{"compound": "Fe2NiAs", "space_group": "I-4, no. 82", "method": "GGA-PBEsol", "wavenumber of the lowest-lying optical phonon at the Brillouin zone centre (negative if imaginary) [1/cm]": 64.18}
{"compound": "Ta5Pd", "space_group": "P4/mmm, no. 123", "method": "GGA-PBEsol", "wavenumber of the lowest-lying optical phonon at the Brillouin zone centre (negative if imaginary) [1/cm]": 72.41}
{"compound": "Nb4Ru5Co", "space_group": "C2/m, no. 12", "method": "PET-OMat-S (machine-learned potential)", "wavenumber of the lowest-lying optical phonon at the Brillouin zone centre (negative if imaginary) [1/cm]": 70.22}
{"compound": "Hf2WIrO8", "space_group": "Cmm2", "method": "MACE-MPA-0 (machine-learned potential)", "wavenumber of the lowest-lying optical phonon at the Brillouin zone centre (negative if imaginary) [1/cm]": 72.37}
{"compound": "Ti2Co7", "space_group": "Fmmm, no. 69", "method": "SevenNet-l3i5 (machine-learned potential)", "wavenumber of the lowest-lying optical phonon at the Brillouin zone centre (negative if imaginary) [1/cm]": 83.82}
{"compound": "PtAg2Cu3", "space_group": "Pmmm", "method": "EAM (force field)", "wavenumber of the lowest-lying optical phonon at the Brillouin zone centre (negative if imaginary) [1/cm]": 46.92}
{"compound": "Ni2GaS3", "space_group": "Cc", "method": "MACE-MPA-0 (machine-learned potential)", "wavenumber of the lowest-lying optical phonon at the Brillouin zone centre (negative if imaginary) [1/cm]": 67.62}
{"compound": "YSc2PtGa3Ge2", "space_group": "Amm2, no. 38", "method": "GGA-PBEsol", "wavenumber of the lowest-lying optical phonon at the Brillouin zone centre (negative if imaginary) [1/cm]": 80.67}
{"compound": "AuGaBrI3", "space_group": "P1, no. 1", "method": "PET-OMat-S+D3(BJ) (machine-learned potential)", "wavenumber of the lowest-lying optical phonon at the Brillouin zone centre (negative if imaginary) [1/cm]": 29.88}
{"compound": "Ti3Ru3Ni2Al2", "space_group": "Amm2, no. 38", "method": "GGA-PBEsol", "wavenumber of the lowest-lying optical phonon at the Brillouin zone centre (negative if imaginary) [1/cm]": 94.75}
{"compound": "CaPS3", "space_group": "R-3, no. 148", "method": "PET-MAD-S 1.6+D3(BJ) (machine-learned potential)", "wavenumber of the lowest-lying optical phonon at the Brillouin zone centre (negative if imaginary) [1/cm]": 49.93}
{"compound": "Hf4VN4", "space_group": "I4/m, no. 87", "method": "GGA-PBEsol", "wavenumber of the lowest-lying optical phonon at the Brillouin zone centre (negative if imaginary) [1/cm]": 132.2}
{"compound": "Ga5PAs3Sb", "space_group": "R3m, no. 160", "method": "GGA-PBEsol", "wavenumber of the lowest-lying optical phonon at the Brillouin zone centre (negative if imaginary) [1/cm]": 37.82}
{"compound": "RbAu2PSe4", "space_group": "I222, no. 23", "method": "GGA-PBEsol", "wavenumber of the lowest-lying optical phonon at the Brillouin zone centre (negative if imaginary) [1/cm]": 11.61}
{"compound": "Mg3ZrAu2", "space_group": "Pmc21, no. 26", "method": "PET-OMAD-S (machine-learned potential)", "remark": "doubtful: it relaxed to a cell whose proportions differ from the given one's by over 8%", "wavenumber of the lowest-lying optical phonon at the Brillouin zone centre (negative if imaginary) [1/cm]": 40.59}
{"compound": "Pb5S4Te", "space_group": "Immm, no. 71", "method": "GGA-PBEsol", "wavenumber of the lowest-lying optical phonon at the Brillouin zone centre (negative if imaginary) [1/cm]": -27.61}
{"compound": "La6PSb5", "space_group": "C2/m, no. 12", "method": "MACE-MPA-0 (machine-learned potential)", "wavenumber of the lowest-lying optical phonon at the Brillouin zone centre (negative if imaginary) [1/cm]": 68.71}
{"compound": "Mg3SeTe2", "space_group": "Cc, no. 9", "method": "PET-MAD-S 1.6 (machine-learned potential)", "wavenumber of the lowest-lying optical phonon at the Brillouin zone centre (negative if imaginary) [1/cm]": 44.10}
{"compound": "MgHgS2", "space_group": "Pna21, no. 33", "method": "GGA-PBEsol", "wavenumber of the lowest-lying optical phonon at the Brillouin zone centre (negative if imaginary) [1/cm]": 27.65}
{"compound": "MgAuZn2", "space_group": "I4/mmm, no. 139", "method": "GGA-PBEsol", "wavenumber of the lowest-lying optical phonon at the Brillouin zone centre (negative if imaginary) [1/cm]": 108.7}
{"compound": "BaIr2Sn2", "space_group": "Fddd, no. 70", "method": "GGA-PBEsol", "wavenumber of the lowest-lying optical phonon at the Brillouin zone centre (negative if imaginary) [1/cm]": 20.00}
{"compound": "Mg4NiCu", "space_group": "P4/mcc, no. 124", "method": "MACE-MPA-0 (machine-learned potential)", "wavenumber of the lowest-lying optical phonon at the Brillouin zone centre (negative if imaginary) [1/cm]": 72.74}
{"compound": "MgCd4S3Se2", "space_group": "R3m, no. 160", "method": "GGA-PBEsol", "wavenumber of the lowest-lying optical phonon at the Brillouin zone centre (negative if imaginary) [1/cm]": 26.12}
{"compound": "Hg5Se3Te2", "space_group": "Imm2, no. 44", "method": "Stillinger-Weber (force field)", "wavenumber of the lowest-lying optical phonon at the Brillouin zone centre (negative if imaginary) [1/cm]": 34.25}
{"compound": "BaAu2VSe4", "space_group": "I222, no. 23", "method": "SevenNet-l3i5 (machine-learned potential)", "wavenumber of the lowest-lying optical phonon at the Brillouin zone centre (negative if imaginary) [1/cm]": -32.87}
{"compound": "MgSeO4", "space_group": "I-4", "method": "GGA-PBEsol", "wavenumber of the lowest-lying optical phonon at the Brillouin zone centre (negative if imaginary) [1/cm]": 95.12}
{"compound": "Hf3IrAu2Al3", "space_group": "P-62m, no. 189", "method": "GGA-PBEsol", "wavenumber of the lowest-lying optical phonon at the Brillouin zone centre (negative if imaginary) [1/cm]": 95.32}
{"compound": "Nb3Rh7", "space_group": "C2/m, no. 12", "method": "GGA-PBEsol", "wavenumber of the lowest-lying optical phonon at the Brillouin zone centre (negative if imaginary) [1/cm]": 107.7}
{"compound": "Ta2WCu", "space_group": "P4/mmm, no. 123", "method": "PET-OMat-S (machine-learned potential)", "wavenumber of the lowest-lying optical phonon at the Brillouin zone centre (negative if imaginary) [1/cm]": 101.0}
{"compound": "Ti2MoNi", "space_group": "P4/mmm, no. 123", "method": "EAM (force field)", "wavenumber of the lowest-lying optical phonon at the Brillouin zone centre (negative if imaginary) [1/cm]": 151.3}
{"compound": "Cu5Al2", "space_group": "R-3m, no. 166", "method": "GGA-PBEsol", "wavenumber of the lowest-lying optical phonon at the Brillouin zone centre (negative if imaginary) [1/cm]": 57.09}
{"compound": "Ti4InSiC2", "space_group": "P-6m2, no. 187", "method": "GGA-PBEsol", "wavenumber of the lowest-lying optical phonon at the Brillouin zone centre (negative if imaginary) [1/cm]": 83.42}